| Crystal | Symmetry | Functional | Result |
|---|---|---|---|
| C12H8Br2N2O2Os | Pc | r²SCAN+rVV10 | electron DOS effective mass 8.0 m0; effective DOS N_c (T = 300 K) 5.7e+20 cm^-3; energy separation to the next conduction band 0.00 eV; hole effective mass 4.3 m0; density-of-states mass m_d* for holes 5.8 m0; N_V (300 K) 3.5e+20 cm^-3 |
| Ba3CuSb2O9 | C2/m | DFT-r2SCAN | electron DOS effective mass 0.33 m0; effective DOS N_c (T = 300 K) 4.8e+18 cm^-3; energy offset of the next same-spin conduction band 0.23 eV; hole effective mass 2.0 m0; density-of-states mass m_d* for holes 4.0 m0; N_V (300 K) 2e+20 cm^-3 |
| PrTeCl | P4/nmm | r²SCAN+rVV10 | electron DOS effective mass 0.42 m0; effective DOS N_c (T = 300 K) 6.8e+18 cm^-3; energy separation to the next conduction band 1.37 eV; hole effective mass 0.42 m0; density-of-states mass m_d* for holes 1.1 m0; N_V (300 K) 2.9e+19 cm^-3 |
| LiNbIrAl | F-43m | DFT-r2SCAN | electron DOS effective mass 0.63 m0; effective DOS N_c (T = 300 K) 1.3e+19 cm^-3; energy separation to the next conduction band 1.29 eV; hole effective mass 0.27 m0; density-of-states mass m_d* for holes 0.91 m0; N_V (300 K) 2.2e+19 cm^-3 |
| Na2CaPuO4 | P2/m | DFT-r2SCAN | electron DOS effective mass 9.2 m0; effective DOS N_c (T = 300 K) 7e+20 cm^-3; energy offset of the next same-spin conduction band 0.00 eV; hole effective mass 26 m0; density-of-states mass m_d* for holes 16 m0; N_V (300 K) 1.5e+21 cm^-3 |
| Mg(BF4)F | C2/c | DFT-r2SCAN | electron DOS effective mass 0.61 m0; effective DOS N_c (T = 300 K) 1.2e+19 cm^-3; energy separation to the next conduction band 3.34 eV; hole effective mass 41 m0; density-of-states mass m_d* for holes 32 m0; N_V (300 K) 4.5e+21 cm^-3 |
| Rb2MnBr4 | P21/m | r²SCAN+U+rVV10 | electron DOS effective mass 0.42 m0; effective DOS N_c (T = 300 K) 6.9e+18 cm^-3; energy offset of the next same-spin conduction band 0.31 eV; hole effective mass 3.5 m0; density-of-states mass m_d* for holes 5.1 m0; N_V (300 K) 2.9e+20 cm^-3 |
| Cs2KCoCl6 | Immm | r²SCAN+U+rVV10 | electron DOS effective mass 9.8 m0; effective DOS N_c (T = 300 K) 7.6e+20 cm^-3; energy offset of the next same-spin conduction band 0.45 eV; hole effective mass 4.2 m0; density-of-states mass m_d* for holes 8.7 m0; N_V (300 K) 6.5e+20 cm^-3 |
| ZnAl2Te4 | Fd-3m | r²SCAN+rVV10 | electron DOS effective mass 1.2 m0; effective DOS N_c (T = 300 K) 3.4e+19 cm^-3; energy separation to the next conduction band 0.00 eV; hole effective mass 0.41 m0; density-of-states mass m_d* for holes 3.0 m0; N_V (300 K) 1.3e+20 cm^-3 |
| MnC12N4H8Se2Cl2 | P-1 | r²SCAN+rVV10 | electron DOS effective mass 7.2 m0; effective DOS N_c (T = 300 K) 4.8e+20 cm^-3; energy offset of the next same-spin conduction band 0.02 eV; hole effective mass 7.5 m0; density-of-states mass m_d* for holes 12 m0; N_V (300 K) 1e+21 cm^-3 |
| Ag2AlAsSe4 | I-4 | r²SCAN+rVV10 | electron DOS effective mass 1.2 m0; effective DOS N_c (T = 300 K) 3.3e+19 cm^-3; energy separation to the next conduction band 0.44 eV; hole effective mass 0.67 m0; density-of-states mass m_d* for holes 1.6 m0; N_V (300 K) 5.3e+19 cm^-3 |
| Ba2Mo3O10 | C2/m | r²SCAN+U | electron DOS effective mass 5.8 m0; effective DOS N_c (T = 300 K) 3.5e+20 cm^-3; energy offset of the next same-spin conduction band 0.09 eV; hole effective mass 2.4 m0; density-of-states mass m_d* for holes 6.1 m0; N_V (300 K) 3.8e+20 cm^-3 |
| SrMg2WN4 | Pmn2_1 | DFT-r2SCAN | electron DOS effective mass 0.99 m0; effective DOS N_c (T = 300 K) 2.5e+19 cm^-3; energy separation to the next conduction band 0.49 eV; hole effective mass 2.0 m0; density-of-states mass m_d* for holes 3.7 m0; N_V (300 K) 1.8e+20 cm^-3 |
| TlNpF5 | Immm | DFT-r2SCAN | electron DOS effective mass 11 m0; effective DOS N_c (T = 300 K) 9e+20 cm^-3; energy offset of the next same-spin conduction band 0.05 eV; density-of-states mass m_d* for holes 30 m0; N_V (300 K) 4.1e+21 cm^-3; splitting between the top valence band and the next same-spin band 0.06 eV |
| Cs3PaU2O9 | P-3m1 | DFT-r2SCAN | electron DOS effective mass 8.1 m0; effective DOS N_c (T = 300 K) 5.8e+20 cm^-3; energy offset of the next same-spin conduction band 0.00 eV; density-of-states mass m_d* for holes 31 m0; N_V (300 K) 4.4e+21 cm^-3; splitting between the top valence band and the next same-spin band 1.34 eV |
| Na6ZnS4 | P6_3mc | DFT-r2SCAN | electron DOS effective mass 0.30 m0; effective DOS N_c (T = 300 K) 4.2e+18 cm^-3; energy separation to the next conduction band 1.25 eV; hole effective mass 1.3 m0; density-of-states mass m_d* for holes 1.8 m0; N_V (300 K) 6.2e+19 cm^-3 |
| TlSrSeI | R3m | r²SCAN+rVV10 | electron DOS effective mass 4.2 m0; effective DOS N_c (T = 300 K) 2.1e+20 cm^-3; energy separation to the next conduction band 0.59 eV; hole effective mass 0.70 m0; density-of-states mass m_d* for holes 0.74 m0; N_V (300 K) 1.6e+19 cm^-3 |
| KLiCu2Se2 | P-3m1 | DFT-r2SCAN | electron DOS effective mass 0.16 m0; effective DOS N_c (T = 300 K) 1.6e+18 cm^-3; energy separation to the next conduction band 0.35 eV; hole effective mass 0.53 m0; density-of-states mass m_d* for holes 1.4 m0; N_V (300 K) 4e+19 cm^-3 |
| C2H8NO3P | P2_12_12_1 | r²SCAN+rVV10 | electron DOS effective mass 1.1 m0; effective DOS N_c (T = 300 K) 3e+19 cm^-3; energy separation to the next conduction band 0.45 eV; hole effective mass 6.2 m0; density-of-states mass m_d* for holes 7.2 m0; N_V (300 K) 4.8e+20 cm^-3 |
| Ra2CeUO6 | Fm-3m | r²SCAN+U | electron DOS effective mass 7.8 m0; effective DOS N_c (T = 300 K) 5.5e+20 cm^-3; energy offset of the next same-spin conduction band 0.00 eV; ΔE from CBM to opposite-spin CBM 0.07 eV; density-of-states mass m_d* for holes 31 m0; N_V (300 K) 4.3e+21 cm^-3 |
| PdAuTeO6 | C2/c | DFT-r2SCAN | electron DOS effective mass 2.3 m0; effective DOS N_c (T = 300 K) 8.5e+19 cm^-3; energy offset of the next same-spin conduction band 0.08 eV; hole effective mass 2.5 m0; density-of-states mass m_d* for holes 4.1 m0; N_V (300 K) 2.1e+20 cm^-3 |
| Tl8NpS6 | R-3 | r²SCAN+rVV10 | electron DOS effective mass 4.0 m0; effective DOS N_c (T = 300 K) 2e+20 cm^-3; energy offset of the next same-spin conduction band 0.00 eV; hole effective mass 1.6 m0; density-of-states mass m_d* for holes 3.4 m0; N_V (300 K) 1.6e+20 cm^-3 |
| Li2SbBS4 | Pmn2_1 | DFT-r2SCAN | electron DOS effective mass 0.54 m0; effective DOS N_c (T = 300 K) 1e+19 cm^-3; energy separation to the next conduction band 0.44 eV; hole effective mass 0.35 m0; density-of-states mass m_d* for holes 2.2 m0; N_V (300 K) 8.2e+19 cm^-3 |
| Sr3LaCo2O8 | Cm | r²SCAN+U | electron DOS effective mass 3.9 m0; effective DOS N_c (T = 300 K) 2e+20 cm^-3; energy offset of the next same-spin conduction band 0.22 eV; hole effective mass 0.46 m0; density-of-states mass m_d* for holes 1.0 m0; N_V (300 K) 2.5e+19 cm^-3 |
| C17H17N3O4 | P1 | r²SCAN+rVV10 | electron DOS effective mass 7.0 m0; effective DOS N_c (T = 300 K) 4.6e+20 cm^-3; energy separation to the next conduction band 0.21 eV; hole effective mass 2.4 m0; density-of-states mass m_d* for holes 2.3 m0; N_V (300 K) 8.8e+19 cm^-3 |
| Sr5Cr3O12F | P6_3 | r²SCAN+U | electron DOS effective mass 6.8 m0; effective DOS N_c (T = 300 K) 4.4e+20 cm^-3; energy offset of the next same-spin conduction band 0.00 eV; ΔE from CBM to opposite-spin CBM 0.86 eV; hole effective mass 34 m0; density-of-states mass m_d* for holes 11 m0 |
| Cs2CeHo2Se6 | C2/m | r²SCAN+rVV10 | electron DOS effective mass 33 m0; effective DOS N_c (T = 300 K) 4.7e+21 cm^-3; energy separation to the next conduction band 0.16 eV; hole effective mass 1.3 m0; density-of-states mass m_d* for holes 2.9 m0; N_V (300 K) 1.3e+20 cm^-3 |
| Cs2NaNpCl6 | I4/m | r²SCAN+rVV10 | electron DOS effective mass 16 m0; effective DOS N_c (T = 300 K) 1.7e+21 cm^-3; energy offset of the next same-spin conduction band 0.09 eV; ΔE from CBM to opposite-spin CBM 0.76 eV; hole effective mass 31 m0; density-of-states mass m_d* for holes 12 m0 |
| TlSrF5 | C2/c | DFT-r2SCAN | electron DOS effective mass 0.60 m0; effective DOS N_c (T = 300 K) 1.2e+19 cm^-3; energy separation to the next conduction band 1.48 eV; hole effective mass 6.9 m0; density-of-states mass m_d* for holes 8.1 m0; N_V (300 K) 5.8e+20 cm^-3 |
| Cu2S2O7 | C2/c | DFT-r2SCAN | electron DOS effective mass 0.76 m0; effective DOS N_c (T = 300 K) 1.7e+19 cm^-3; energy separation to the next conduction band 1.30 eV; hole effective mass 6.9 m0; density-of-states mass m_d* for holes 7.2 m0; N_V (300 K) 4.8e+20 cm^-3 |
| Mg3Hg2Se5 | I-4m2 | r²SCAN+rVV10 | electron DOS effective mass 0.15 m0; effective DOS N_c (T = 300 K) 1.5e+18 cm^-3; energy separation to the next conduction band 1.97 eV; hole effective mass 0.87 m0; density-of-states mass m_d* for holes 2.7 m0; N_V (300 K) 1.1e+20 cm^-3 |
| BaCaRu2O8 | R-3 | DFT-r2SCAN | electron DOS effective mass 10 m0; effective DOS N_c (T = 300 K) 7.9e+20 cm^-3; energy offset of the next same-spin conduction band 0.00 eV; hole effective mass 14 m0; density-of-states mass m_d* for holes 13 m0; N_V (300 K) 1.2e+21 cm^-3 |